Calculated properties

- LuFe<sub>2</sub>B<sub>2</sub> (I4/mmm): PBEsol phonon-limited resistivity at 300 K 30.0 μΩ cm
- SrFeF<sub>6</sub> (R-3m): r²SCAN+U (remark: has imaginary modes; without LO-TO splitting) highest zone-center phonon frequency 557 cm-1